compound	space group	functional	remark	highest phonon wavenumber at q = 0 (without LO–TO splitting) [cm-1]
CaFe$_{2}$Al$_{3}$	P4/mmm, #123	DFT (r2SCAN)	without LO-TO splitting	364